{"compound": "Pt3Ni4Sn", "space_group": "C2/m", "method": "PET-OMat-S (machine-learned potential)", "frequency of the lowest Γ-point optical mode (negative values denote imaginary frequencies) [1/cm]": 73.63}